DFT results

non-crystalline InGaZnO<sub>4</sub>, H atom (neighbours Ga at 1.66 Å (which has 4 O), Ga at 1.83 Å (4 O); nearest O at 2.38 and 2.40 Å) at an O vacancy holding one H (charge -1; as H on metal; the missing O was bonded to 2 Ga and 1 Zn; nearest metals Ga at 1.4 Å, Zn at 1.9 Å, Ga at 2.3 Å, Ga at 3.0 Å and Zn at 3.4 Å) by LAK on r2SCAN geometries (remark: such values missed their lab check, which had only other elements; a learned potential made the glass; it may ionize in a larger cell; metals trap two of the electrons, and in HSE06 such forms are almost never as stable as charge +1) → ²H quadrupolar coupling constant (C_Q) 0.052 MHz, η (EFG) 0.71
amorphous GaZnO_x (Ga/Zn = 5/1), H atom (neighbours Ga at 1.52 Å (which has 3 O); nearest O at 2.31 and 2.80 Å) at an O vacancy holding two H (charge 0; as two H on metals; the missing O was bonded to 3 Ga; nearest metals Ga at 1.9 Å, Ga at 2.1 Å, Ga at 2.6 Å, Ga at 3.0 Å and Ga at 3.4 Å) by DFT (r2SCAN) (remark: such values missed their lab check, which had only other elements; a learned potential made the glass) → ²H quadrupolar coupling constant (C_Q) 0.087 MHz, η (EFG) 0.07
a-InGaZnO (In:Ga:Zn = 3:1:2), H atom (neighbours Zn at 1.62 Å (which has 3 O), In at 2.07 Å (5 O); nearest O at 2.64 and 2.76 Å) at an O vacancy holding one H (charge -1; as H on metal; the missing O was bonded to 1 In, 1 Ga and 2 Zn; nearest metals Ga at 2.0 Å, Zn at 2.1 Å, Zn at 2.1 Å, In at 2.5 Å and Ga at 3.3 Å) by HSE06 on r2SCAN geometries (remark: such values missed their lab check, which had only other elements; a learned potential made the glass; it may ionize in a larger cell; metals trap two of the electrons, and in HSE06 such forms are almost never as stable as charge +1) → ²H quadrupolar coupling constant (C_Q) 0.069 MHz, η (EFG) 0.15
amorphous InZnO_x (In/Zn = 1/2), H atom (neighbours Zn at 1.60 Å (which has 3 O), In at 2.19 Å (6 O); nearest O at 2.52 and 2.61 Å) at interstitial H (charge -1; as H on metal; nearest metals Zn at 1.6 Å, In at 2.2 Å, Zn at 2.4 Å, In at 3.1 Å and Zn at 3.1 Å) by DFT (r2SCAN) (remark: such values missed their lab check, which had only other elements; a learned potential made the glass; usually not the lowest form at this charge) → ²H quadrupolar coupling constant (C_Q) 0.069 MHz, η (EFG) 0.02
amorphous In-Ga oxide (In:Ga = 3:1), H atom (neighbours In at 1.84 Å (which has 5 O), In at 1.86 Å (5 O); nearest O at 2.40 and 2.53 Å; H at 2.20 Å) at an O vacancy holding two H (charge 0; as two H on metals; the missing O was bonded to 3 In and 1 Ga; nearest metals In at 2.1 Å, Ga at 2.2 Å, In at 2.3 Å, In at 2.4 Å and In at 3.3 Å) by DFT (r2SCAN) (remark: such values missed their lab check, which had only other elements; a learned potential made the glass) → ²H quadrupolar coupling constant (C_Q) 0.082 MHz, η (EFG) 0.06
a-InGaZnO (In:Ga:Zn = 1:2:1), H atom (neighbours Ga at 1.62 Å (which has 3 O), Zn at 1.90 Å (4 O); nearest O at 2.62 and 2.65 Å) at an O vacancy holding two H (charge +2; as one H on metal and a hydroxyl; the missing O was bonded to 2 Ga and 1 Zn; nearest metals Ga at 1.7 Å, Zn at 2.1 Å, Ga at 2.9 Å, Ga at 3.1 Å and Zn at 3.3 Å) by LAK on r2SCAN geometries (remark: such values missed their lab check, which had only other elements; a learned potential made the glass; includes a lasting rearrangement of the glass) → ²H quadrupolar coupling constant (C_Q) 0.079 MHz, η (EFG) 0.11
amorphous In-Zn oxide (In:Zn = 2:1), H atom (neighbours In at 1.73 Å (which has 5 O), Zn at 1.82 Å (3 O), In at 2.11 Å (6 O); nearest O at 2.25 and 2.39 Å) at interstitial H (charge -1; as H on metal; nearest metals In at 1.7 Å, Zn at 1.8 Å, In at 2.1 Å, In at 3.3 Å and In at 3.4 Å) by LAK on r2SCAN geometries (remark: such values missed their lab check, which had only other elements; a learned potential made the glass; usually not the lowest form at this charge) → ²H quadrupolar coupling constant (C_Q) 0.064 MHz, η (EFG) 0.76
amorphous In-Ga-Zn oxide (In:Ga:Zn = 2:3:1), H atom (of a hydroxyl; nearest O at 0.972 and 2.17 Å; its O has Ga at 1.89 Å (which has 4 O), Ga at 1.92 Å (5 O)) at interstitial H (charge -1; as a hydroxyl; nearest metals Ga at 2.6 Å, Ga at 2.6 Å, Ga at 2.8 Å, Ga at 3.4 Å and Zn at 3.4 Å) by LAK on r2SCAN geometries (remark: such values missed their lab check, which had only other elements; a learned potential made the glass; it may ionize in a larger cell; metals trap two of the electrons, and in HSE06 such forms are almost never as stable as charge +1) → ²H quadrupolar coupling constant (C_Q) 0.274 MHz, η (EFG) 0.07
amorphous InZnO_x (In/Zn = 5/1), H atom (of a hydroxyl; nearest O at 1.005 and 1.56 Å; its O has Zn at 1.91 Å (which has 5 O), In at 2.10 Å (5 O)) at interstitial H (charge -1; as a hydroxyl; nearest metals Zn at 2.3 Å, Zn at 2.6 Å, In at 2.7 Å, In at 2.7 Å and In at 3.0 Å) by HSE06 on r2SCAN geometries (remark: such values missed their lab check, which had only other elements; a learned potential made the glass; it may ionize in a larger cell; metals trap two of the electrons, and in HSE06 such forms are almost never as stable as charge +1; includes a lasting rearrangement of the glass) → ²H quadrupolar coupling constant (C_Q) 0.174 MHz, η (EFG) 0.12
amorphous InGaO_x (In/Ga = 1/2), H atom (of a hydroxyl; nearest O at 0.999 and 1.55 Å; its O has Ga at 1.86 Å (which has 4 O), Ga at 1.90 Å (4 O)) at interstitial H (charge -1; as a hydroxyl; nearest metals Ga at 2.4 Å, Ga at 2.5 Å, Ga at 2.5 Å, In at 2.9 Å and Ga at 3.2 Å) by LAK on r2SCAN geometries (remark: such values missed their lab check, which had only other elements; a learned potential made the glass; metals trap two of the electrons, and in HSE06 such forms are almost never as stable as charge +1) → ²H quadrupolar coupling constant (C_Q) 0.189 MHz, η (EFG) 0.05
amorphous InZnO_x (In/Zn = 1/5), H atom (of a hydroxyl; nearest O at 1.011 and 1.58 Å; its O has Zn at 2.03 Å (which has 4 O), In at 2.24 Å (6 O), In at 2.26 Å (5 O)) at interstitial H (charge +1; as a hydroxyl; nearest metals Zn at 2.3 Å, Zn at 2.4 Å, In at 2.5 Å, In at 2.7 Å and Zn at 2.9 Å) by DFT (r2SCAN) (remark: such values missed their lab check, which had only other elements; a learned potential made the glass) → ²H quadrupolar coupling constant (C_Q) 0.166 MHz, η (EFG) 0.06
amorphous InZnO_x (In/Zn = 1/1), H atom (neighbours In at 1.82 Å (which has 5 O), Zn at 2.10 Å (4 O); nearest O at 2.61 and 2.80 Å) at an O vacancy holding one H (charge -1; as H on metal; the missing O was bonded to 1 In and 3 Zn; nearest metals Zn at 2.2 Å, Zn at 2.2 Å, Zn at 2.2 Å, In at 2.3 Å and Zn at 2.7 Å) by HSE06 on r2SCAN geometries (remark: such values missed their lab check, which had only other elements; a learned potential made the glass; it may ionize in a larger cell; metals trap two of the electrons, and in HSE06 such forms are almost never as stable as charge +1) → ²H quadrupolar coupling constant (C_Q) 0.050 MHz, η (EFG) 0.15